Q: What does r²SCAN give for an H atom (neighbours Ga at 1.68 Å (which has 3 O), In at 1.92 Å (4 O); nearest O at 2.67 and 2.71 Å) at an O vacancy with one H 3.2 Å away (charge 0; as H on metal; the missing O was bonded to 3 In and 1 Ga; the metals nearest to the vacant site are In at 1.9 Å, Zn at 2.1 Å, In at 2.3 Å, Ga at 3.0 Å and Ga at 3.5 Å) in InGaZnO4 in a low-density amorphous state at 5.53 g/cm³ (remark: not checked against measurements; a learned potential made the glass; this form is never the stable one in HSE06)?
A: The ¹H isotropic hyperfine parameter a is 7.6 MHz, the ¹H hyperfine interaction along the principal axis of weakest coupling is 6.4 MHz, the intermediate-magnitude principal value of the ¹H hyperfine tensor is 6.8 MHz and the largest-magnitude eigenvalue of the ¹H hyperfine matrix is 9.6 MHz.